compound	symmetry	functional	mean distance between the fluorine site and the 2 closest atoms [Å]
Be2F3I	Cm	HSE06+D3	1.559